Y<sub>2</sub>Au<sub>2</sub>In (P4/mbm)
functional: r2SCAN
imaginary part of the interband dielectric function at 3 eV: 14
imaginary part of the interband dielectric function at 5 eV: 5.6

Heusler TmPd2Sn
functional: r2SCAN
imaginary part of the interband dielectric function at 3 eV: 5.6
imaginary part of the interband dielectric function at 5 eV: 9.4

MnFeRuGe (F-43m)
functional: r2SCAN
imaginary part of the interband dielectric function at 0.5 eV: 68
imaginary part of the interband dielectric function at 0.75 eV: 46
imaginary part of the interband dielectric function at 1 eV: 31
imaginary part of the interband dielectric function at 1.25 eV: 21
imaginary part of the interband dielectric function at 1.5 eV: 23
imaginary part of the interband dielectric function at 2 eV: 20

MgRuZn<sub>2</sub> (P4/mmm)
functional: r2SCAN
imaginary part of the interband dielectric function at 0.5 eV: 45
imaginary part of the interband dielectric function at 0.75 eV: 27
imaginary part of the interband dielectric function at 1 eV: 17
imaginary part of the interband dielectric function at 1.25 eV: 13
imaginary part of the interband dielectric function at 1.5 eV: 11
imaginary part of the interband dielectric function at 2 eV: 10

IrIn6 (P4/mmm)
functional: r2SCAN
imaginary part of the interband dielectric function at 0.5 eV: 91
imaginary part of the interband dielectric function at 0.75 eV: 106
imaginary part of the interband dielectric function at 1 eV: 81
imaginary part of the interband dielectric function at 1.25 eV: 42
imaginary part of the interband dielectric function at 1.5 eV: 34
imaginary part of the interband dielectric function at 2 eV: 23

Mg<sub>3</sub>Rh<sub>2</sub>PdSn<sub>3</sub> (P-62m)
functional: r2SCAN
imaginary part of the interband dielectric function at 0.5 eV: 45
imaginary part of the interband dielectric function at 0.75 eV: 51
imaginary part of the interband dielectric function at 1 eV: 34
imaginary part of the interband dielectric function at 1.25 eV: 31
imaginary part of the interband dielectric function at 1.5 eV: 23
imaginary part of the interband dielectric function at 2 eV: 15

MgFe<sub>4</sub>Al<sub>8</sub> (I4/mmm)
functional: r2SCAN
imaginary part of the interband dielectric function at 0.5 eV: 53
imaginary part of the interband dielectric function at 0.75 eV: 40
imaginary part of the interband dielectric function at 1 eV: 35
imaginary part of the interband dielectric function at 1.25 eV: 28
imaginary part of the interband dielectric function at 1.5 eV: 22
imaginary part of the interband dielectric function at 2 eV: 14

Y<sub>3</sub>Mg<sub>3</sub>Rh<sub>2</sub>Al (P-62m)
functional: r2SCAN
imaginary part of the interband dielectric function at 0.5 eV: 77
imaginary part of the interband dielectric function at 0.75 eV: 48
imaginary part of the interband dielectric function at 1 eV: 31
imaginary part of the interband dielectric function at 1.25 eV: 27
imaginary part of the interband dielectric function at 1.5 eV: 32
imaginary part of the interband dielectric function at 2 eV: 20

Pd<sub>3</sub>AuSn<sub>2</sub> (P-3m1)
functional: r2SCAN
imaginary part of the interband dielectric function at 3 eV: 8.4
imaginary part of the interband dielectric function at 5 eV: 8.7

CaLaAg<sub>4</sub> (F-43m)
functional: r2SCAN
imaginary part of the interband dielectric function at 3 eV: 6.7
imaginary part of the interband dielectric function at 5 eV: 5.5

Sc<sub>3</sub>Pt<sub>2</sub>In<sub>3</sub> (P-62m)
functional: r2SCAN
imaginary part of the interband dielectric function at 0.5 eV: 47
imaginary part of the interband dielectric function at 0.75 eV: 32
imaginary part of the interband dielectric function at 1 eV: 38
imaginary part of the interband dielectric function at 1.25 eV: 44
imaginary part of the interband dielectric function at 1.5 eV: 29
imaginary part of the interband dielectric function at 2 eV: 19

TiPtAuZn (F-43m)
functional: r2SCAN
imaginary part of the interband dielectric function at 0.5 eV: 85
imaginary part of the interband dielectric function at 0.75 eV: 51
imaginary part of the interband dielectric function at 1 eV: 24
imaginary part of the interband dielectric function at 1.25 eV: 18
imaginary part of the interband dielectric function at 1.5 eV: 18
imaginary part of the interband dielectric function at 2 eV: 13

LaAuZnGa2 (I-4m2)
functional: r2SCAN
imaginary part of the interband dielectric function at 3 eV: 11
imaginary part of the interband dielectric function at 5 eV: 8.7

Sc<sub>2</sub>HfRh (Cmcm)
functional: r2SCAN
imaginary part of the interband dielectric function at 0.5 eV: 62
imaginary part of the interband dielectric function at 0.75 eV: 47
imaginary part of the interband dielectric function at 1 eV: 36
imaginary part of the interband dielectric function at 1.25 eV: 27
imaginary part of the interband dielectric function at 1.5 eV: 24
imaginary part of the interband dielectric function at 2 eV: 19

AgGa<sub>5</sub>Sn (P4/mmm)
functional: r2SCAN
imaginary part of the interband dielectric function at 3 eV: 7.8
imaginary part of the interband dielectric function at 5 eV: 2.7

YAg<sub>2</sub>In (P6<sub>3</sub>/mmc)
functional: r2SCAN
imaginary part of the interband dielectric function at 0.5 eV: 76
imaginary part of the interband dielectric function at 0.75 eV: 31
imaginary part of the interband dielectric function at 1 eV: 20
imaginary part of the interband dielectric function at 1.25 eV: 16
imaginary part of the interband dielectric function at 1.5 eV: 9.8
imaginary part of the interband dielectric function at 2 eV: 14